[RPBE on r²SCAN geometries] P at an Nb site in a-NbN, site average (remark: not checked against measurements; a learned potential made the glass; some hops don't start from their lowest state; sites were chosen for an easy hop of the host's atom): barrier to hop into a neighbouring Nb vacancy = 0.86 eV